## a-InGaZnO4 (cooling rate 270 K/ps), O atom (neighbours Ga at 1.96 Å (which has 5 O), In at 2.08 Å (4 O), Zn at 2.24 Å (5 O), In at 2.26 Å (6 O); 3.51 Å from the defect) at an O vacancy (charge +1; the missing O was bonded to 2 In and 1 Ga; nearest metals In at 2.0 Å, In at 2.1 Å, Ga at 2.3 Å, Ga at 3.5 Å and In at 3.8 Å)
LAK on r2SCAN geometries results
remark: not checked against measurements; a learned potential made the glass; this form is never the stable one in HSE06
isotropic ¹⁷O hyperfine coupling: -54.6 MHz
principal ¹⁷O hyperfine value (smallest in size): -38.6 MHz
principal ¹⁷O hyperfine value (middle in size): -39.1 MHz
principal ¹⁷O hyperfine value (largest in size): -86.2 MHz